Simulation summary

formula	space group	method	calculated band gap in the presence of spin-orbit coupling [eV]
MgHf2In	#123	DFT-r2SCAN	0.00
Sr6Sn2Ge	#189	DFT-HSE06	0.00
Y2Au3Si2	#12	DFT-r2SCAN	0.00
Sc2RuIr	#123	DFT-r2SCAN	0.00
ordered Hf0.5Zr0.5Ag	#99	DFT-r2SCAN	0.00
La4GeBi2Se	#10	DFT-HSE06	0.00
BaRhIrSn2	P4/nmm	DFT-r2SCAN	0.00
Sc2CuAu3	#99	DFT-r2SCAN	0.00
GaCr3Te6	#156	r2SCAN+rVV10	0.00
Pt6GaSi	#121	DFT-r2SCAN	0.00
Sc2CoPt3Si4	#115	DFT-r2SCAN	0.00
MgZrSb2	#164	r2SCAN+rVV10	0.00